* HgTeS (S content 62.9%) (space group F4̄3m), random solid solution: r2SCAN+rVV10 cell volume per atom 28.6 Å³ per atom
* Ti₃.₇₅Sc₁.₂₅Ge₄ (space group Pnma), random solid solution: r²SCAN cell volume per atom 16.8 Å³ per atom
* triclinic Cs₂N₄NiO₁₂ (space group P1̄): r2SCAN+U cell volume per atom 15.9 Å³ per atom
* trigonal Mn₄O₉Ta₂ (space group P3̄c1): r2SCAN+U cell volume per atom 11.7 Å³ per atom